Simulation summary

formula, symmetry, case, theory, remark, result, lab value
S3Sb4Se3, #26, "sheet, 2 layers", HSE06@PBE, doubtful, VBM depth below vacuum 5.63 eV, -
Ag3SSe3V, #160, "sulfur-site chlorine, 1 in 4", vdW-DF2, -, ΔE_sub -0.29 eV, -
Bi2GaSbTe6, -, sheet, r2SCAN meta-GGA, -, CBM depth below vacuum 4.88 eV, -
h-tungsten(VI) oxide, #191, "tungsten-site scandium, 1 in 6", DFT (PBEsol), "doubtful: the moment doesn't fit the electron count, so bands are partly filled on this k-mesh", total spin moment per cell 2.183 Bohr magnetons; largest on-site spin moment 0.208 Bohr magnetons, -
Co8Sc3Zr, #160, "scandium-site hafnium (next to 12 Co, 1 Sc and 3 Zr), 1 in 9", HSE06 hybrid DFT, -, ΔE_sub 0.01 eV, -
Ag2SrTe2, #164, -, r²SCAN+rVV10, -, formation energy per atom -0.84 eV atom⁻¹, -
monoclinic wolframite-type copper(II) tungstate (010), -, 11.0 Å film, HSE06 hybrid DFT, not the ground state, mean NN distance 1.839 Å; vertical distance between the film's topmost and bottommost nuclei 10.17 Å; shortest interatomic distance 1.730 Å, -
BiIMnSe2, #12, "bismuth-site antimony, 1 in 6", r²SCAN+rVV10, not the ground state, total spin moment per cell 30 Bohr magnetons; largest on-site spin moment 4.584 Bohr magnetons, -
Hf3Sb, I-4, "(100) surface, 11.1 Å film", DFT (PBEsol), -, WF 3.67 eV, -
zinc perrhenate, #164, "sheet, 2 layers", HSE03, -, VBM depth below vacuum 9.84 eV, -
TiSn3S2Se6, Cm, -, r²SCAN+D3(BJ), -, calculated E_g^dir 0.716 eV, -
Pt2CuZn, R-3m, "(11-20) surface, 8.3 Å film", DFT-LDA, -, density of states within about 0.2 eV of the Fermi energy 0.554 states/eV per atom, -
CrCu3Pd3 (0001), #176, 6.6 Å film, HSE06 hybrid DFT, "not the ground state; doubtful: the cells may be in different spin or electronic states, so their differences needn't come from the stated change", density of states within about 0.2 eV of the Fermi energy 0.254 states/eV per atom; spin polarization near the Fermi level 31.94 %; largest on-site spin moment 3.752 Bohr magnetons, -
cubic barium tin oxide, -, "tin-site selenium, 1 in 8", DFT (PBEsol), -, calculated maximum gap around the Fermi energy 2.121 eV; calculated HOMO-LUMO gap 2.121 eV, "undoped BaSnO3 (perovskite, Pm-3m): band gap = 3.1 eV"
Rb2LiInF6, Fm-3m, -, HSE06 hybrid DFT, -, calculated maximum gap around the Fermi energy 7.846 eV; calculated HOMO-LUMO gap 7.846 eV, -
Ba4GeP, #123, "phosphorus-site carbon, 1 in 4", r2SCAN meta-GGA, -, ΔE_sub 4.94 eV, -